Computed values

cubic PdLi3NaH4 in P-43m by r2SCAN => highest vibration at Γ, without the longitudinal shift 1351 cm⁻¹, frequency of the strongest infrared line 634 cm⁻¹, share of the strongest infrared line in the strength of all 65 %, strength of the strongest infrared line 4138 km/mol per formula unit, strength per volume of all the infrared lines 53.41 km/mol per Å³
orthorhombic Ti3N3IF2 in Pmmm by optB86b-vdW => density 4.36 g/cm³, energy above competing phases 142 meV/atom, states at Fermi level 0.23 per eV per atom
La3SbO6 in Cmc21 by HSE06 => magnetic moment 0.00 μB per atom
orthorhombic In3ICl2 in Cmcm by r2SCAN+rVV10 => density-of-states mass of the electrons 0.64 mₑ, electron mass in the lightest direction 0.36 mₑ, electron mass in the heaviest direction 1.08 mₑ, electrons' distance to the next band at their edge 0.67 eV, density-of-states mass of the holes 0.67 mₑ, hole mass in the lightest direction 0.18 mₑ
tetragonal AcTe3S in P4/nmm by r2SCAN+rVV10, from the optical spectrum => plasma energy of the free electrons 6.42 eV
AgScSe2 in P-3m1 by HSE06 => calculated band gap 1.44 eV
rhombohedral Ga2Ca4As2S3 in R-3m by PBEsol => strongest infrared line 230 cm⁻¹, strength of the strongest infrared line 2100 km/mol per formula unit, strength per volume of all the infrared lines 19.66 km/mol per Å³, share of the strongest infrared line in the strength of all 43 %, highest vibration at Γ, without the longitudinal shift 323 cm⁻¹
monoclinic Al2LuLaO6 in P21/m by r2SCAN => density 7.33 g/cm³, energy above competing phases 51 meV/atom, cohesive energy 6.81 eV/atom
chalcopyrite ZnGeAs2 by r2SCAN+rVV10 => formation energy -0.22 eV per atom; vs measured: formation enthalpy -0.19 eV/atom
orthorhombic K2SiAs2 in Ibam by r2SCAN, of the electrons alone, at long wavelengths => birefringence 0.584, refractive index 2.372
hexagonal MoZnN2 in P63mc by r2SCAN => volume 10.5 Å³ per atom
tetragonal BeAs in I41/amd by r2SCAN => magnetic moment 0.00 μB per atom